Compound  System  Theory  Remark  min. Zn-O bond distance [Å]  Maximum bond distance r_max(Zn–O) [Å]  d(Zn–O_ads) [Å]
hydroxylated w-ZnO(0001) with a bridging OH coverage of 5.6 nm⁻²  surface Zn atom (bonded to 3 O, and to O of the adsorbate; 1.3 Å below the adsorbate-free surface's top heavy atom) beside intact adsorbed hexafluoroacetylacetone (enol), adsorbate coverage of 0.92 per nm²  r²SCAN+rVV10  the slab has an unscreened polarization field; a bond of the surface opens  1.95  2.00  2.18